- Li₄PbTe₃ in R3̄m: r2SCAN+rVV10 shear modulus 20 GPa, Young's modulus E 49 GPa
- Nd₂WO₆ in P2₁2₁2₁: r2SCAN+U shear modulus 41 GPa, Young's modulus E 110 GPa
- Na2AgCu3O6 in P-1: r2SCAN+U shear modulus 31 GPa, Young's modulus E 84 GPa
- Ca2TaNbO4F2 in Pm: r²SCAN shear modulus 71 GPa, Young's modulus E 182 GPa
- TaReB in Pmma: r²SCAN shear modulus 202 GPa, Young's modulus E 504 GPa
- ZnGe₈S in Imm2: r²SCAN shear modulus 49 GPa, Young's modulus E 120 GPa
- CsBaVSe₄ in Pnma: r²SCAN shear modulus 6 GPa, Young's modulus E 15 GPa
- Mg₂Zn₂Te₃I₂ in I4̄m2: r2SCAN+rVV10 shear modulus 12 GPa, Young's modulus E 30 GPa
- ZnAlNOF₆ in Pnma: r²SCAN shear modulus 28 GPa, Young's modulus E 62 GPa
- Pd₂PtCdIn₂ in Pmc2₁: GGA-PBEsol shear modulus 27 GPa, Young's modulus E 77 GPa
- K₂Au in I4/mcm: r²SCAN shear modulus 6 GPa, Young's modulus E 16 GPa
- YGaAl in P6₃/mmc: GGA-PBEsol shear modulus 56 GPa, Young's modulus E 136 GPa
- AlOF in Pmn2₁: r²SCAN shear modulus 68 GPa, Young's modulus E 179 GPa
- RbCrTiV₂O₈ in Cm: r2SCAN+U shear modulus 64 GPa, Young's modulus E 169 GPa
- Li₃B₂C₆ in Fmm2: GGA-PBEsol shear modulus 133 GPa, Young's modulus E 316 GPa
- Mg₂ScS₃ in P6₃/mmc: r2SCAN+rVV10 shear modulus 60 GPa, Young's modulus E 146 GPa